H_O substitutional defect in the TiN(001)/m-HfO2(010)/TiN(001) heterostructure, interface 1, 1.8 Å from the electrode's outermost plane, site bonded to 3 Hf and 1 Ti, 9.4×10¹³ /cm² by PBEsol (remark: one site in one model; only its sign was checked against measurements) -> change in the barrier to electrons at the gate electrode (positive when the effective work function goes up) -0.22 eV
substitutional N at the O site in amorphous Al2O3 between two Pt(111) electrodes, interface 1, 1.1 Å from the electrode's outermost plane, site bonded to 2 Al and 1 Pt, 9.9×10¹³ /cm² by PBEsol (remark: one site in one model; the defect moves or rebonds away from this site; includes a wider rearrangement of the stack; another form of the defect shifts it differently; only its sign was checked against measurements) -> change in the barrier to electrons at the gate electrode (positive when the effective work function goes up) 0.03 eV
interstitial C in a stack of a-SiO2 between Mo(110) electrodes, O-enriched by 1.8 per nm², interface 1, outermost electrode plane, sheet density 8.9×10¹³ cm⁻² by HSE06 (remark: one site in one model; includes a wider rearrangement of the stack; only its sign was checked against measurements) -> change in the barrier to electrons at the gate electrode (positive when the effective work function goes up) -0.10 eV
O-substituted N site in an a-Ta2O5 layer stack contacted by TiN(001) electrodes, within the electrode, d = 4.2 Å from interface 1, site with 6 Ti bonds, 8.6×10¹³ cm^-2 by PBEsol (remark: one site in one model; the oxide holds a little charge at the Fermi level; only its sign was checked against measurements) -> change in the barrier to electrons at the gate electrode (positive when the effective work function goes up) 0.01 eV
F_O substitutional defect in the TiN(001)/m-ZrO2(010)/TiN(001) heterostructure, interface 1, 2.0 Å from the electrode's outermost plane, site bonded to 1 Ti and 2 Zr, 9.2×10¹³ /cm² by HSE06 (remark: one site in one model; only its sign was checked against measurements) -> change in the barrier to electrons at the gate electrode (positive when the effective work function goes up) -0.13 eV
interstitial N in a stack of monoclinic HfO2(010) between W(110) electrodes with 5.6 more O per nm², at interface 1, 1.7 Å away from the last atomic plane of the electrode, 9.4×10¹³ cm⁻² by PBEsol (remark: one site in one model; the defect moves or rebonds away from this site; only its sign was checked against measurements) -> change in the barrier to electrons at the gate electrode (positive when the effective work function goes up) 0.08 eV
interstitial hydrogen in an a-SiO2 stack contacted on both sides by TiN(001) electrodes, with an O excess of 1.7 nm⁻², at interface 1, 2.0 Å away from the last atomic plane of the electrode, 8.6×10¹³ cm⁻² by HSE06 (remark: one site in one model; only its sign was checked against measurements) -> change in the barrier to electrons at the gate electrode (positive when the effective work function goes up) 0.26 eV
an O vacancy in a stack of amorphous HfO2 between Ru(0001) electrodes, 3.3 Å from the electrode's outer plane at interface 1, in the amorphous HfO2, at a site bonded to 3 Hf, 10.5×10¹³ per cm² by LAK (remark: one site in one model; only its sign was checked against measurements) -> change in the barrier to electrons at the gate electrode (positive when the effective work function goes up) -0.40 eV
an O vacancy in a stack of monoclinic HfO2(010) between Mo(110) electrodes with 5.6 more O per nm², 1.7 Å from the electrode's outer plane at interface 2, at a site bonded to 2 Hf + 2 Mo, 9.4×10¹³ per cm² by r2SCAN (remark: one site in one model; only its sign was checked against measurements) -> change in the barrier to electrons at the gate electrode (positive when the effective work function goes up) -0.06 eV
O vacancy in a stack of orthorhombic Hf0.5Zr0.5O2 between W(001) electrodes, in o-Hf0.5Zr0.5O2, 4.0 Å from the electrode surface plane at interface 2, 1 Hf + 2 Zr site coordination, areal density 7.5×10¹³ cm⁻² by HSE06 (remark: one site in one model; only its sign was checked against measurements) -> change in the barrier to electrons at the gate electrode (positive when the effective work function goes up) -0.02 eV
C_O in orthorhombic Hf0.5Zr0.5O2 between TiN(111) electrodes with 5.6 extra O per nm², interface 2, 1.4 Å from the electrode's outermost plane, site bonded to 3 Ti and 1 Zr, 6.3×10¹³ /cm² by PBEsol (remark: one site in one model; the oxide holds a little charge at the Fermi level; only its sign was checked against measurements) -> change in the barrier to electrons at the gate electrode (positive when the effective work function goes up) 0.10 eV
Al on Mo's site in a stack of amorphous Al2O3 between Mo(110) electrodes with 6.2 more O per nm², 1.0 Å from the electrode's outer plane at interface 1, at a site bonded to 6 Mo + 3 O, 8.9×10¹³ per cm² by LAK (remark: one site in one model; only its sign was checked against measurements) -> change in the barrier to electrons at the gate electrode (positive when the effective work function goes up) -0.06 eV